PtFe₆Ni₇ (space group P4/mmm, tetragonal); PET-OMat-S (machine-learned potential); C44: 114.5 GPa; Poisson's ratio (Voigt–Reuss–Hill average): 0.304; isotropic aggregate V_P: 5.540 km s⁻¹; shear sound speed (polycrystalline): 2.941 km s⁻¹; θ_D from the mean sound velocity: 432.2 K
InGa₂AuP₄ (space group P4̄2m, tetragonal); PET-OMat-S (machine-learned potential); C44: 33.82 GPa; Poisson's ratio (Voigt–Reuss–Hill average): 0.352; isotropic aggregate V_P: 4.354 km s⁻¹; shear sound speed (polycrystalline): 2.081 km s⁻¹; θ_D from the mean sound velocity: 247.5 K
NpCuAsO (space group P4/nmm, tetragonal); MACE-MPA-0 (machine-learned potential); C44: 52.58 GPa; Poisson's ratio (Voigt–Reuss–Hill average): 0.296; isotropic aggregate V_P: 3.896 km s⁻¹; shear sound speed (polycrystalline): 2.097 km s⁻¹; θ_D from the mean sound velocity: 277.8 K
CeNF (space group R3̄m, rhombohedral); SevenNet-0 (machine-learned potential); C44: 50.30 GPa; Poisson's ratio (Voigt–Reuss–Hill average): 0.315; isotropic aggregate V_P: 5.388 km s⁻¹; shear sound speed (polycrystalline): 2.801 km s⁻¹; θ_D from the mean sound velocity: 381.1 K
NiAgAl₄ (space group P3m1, trigonal); PET-OMat-S (machine-learned potential); C44: 41.58 GPa; Poisson's ratio (Voigt–Reuss–Hill average): 0.335; isotropic aggregate V_P: 5.430 km s⁻¹; shear sound speed (polycrystalline): 2.704 km s⁻¹; θ_D from the mean sound velocity: 364.2 K
CdGeTeO₆ (space group P312, trigonal); SevenNet-l3i5 (machine-learned potential); C44: 30.65 GPa; Poisson's ratio (Voigt–Reuss–Hill average): 0.315; isotropic aggregate V_P: 5.361 km s⁻¹; shear sound speed (polycrystalline): 2.787 km s⁻¹; θ_D from the mean sound velocity: 399.3 K
Au5Pt (space group P-62m); EAM (force field); C44: 22.95 GPa; Poisson's ratio (Voigt–Reuss–Hill average): 0.417; isotropic aggregate V_P: 3.241 km s⁻¹; shear sound speed (polycrystalline): 1.222 km s⁻¹; θ_D from the mean sound velocity: 161.7 K
B₄NP₂As (space group P3m1, trigonal); DFT (PBEsol); C44: 99.74 GPa; Poisson's ratio (Voigt–Reuss–Hill average): 0.327; empirically predicted hardness H_V: 10.43 GPa; isotropic aggregate V_P: 8.449 km s⁻¹; shear sound speed (polycrystalline): 4.282 km s⁻¹; θ_D from the mean sound velocity: 648.5 K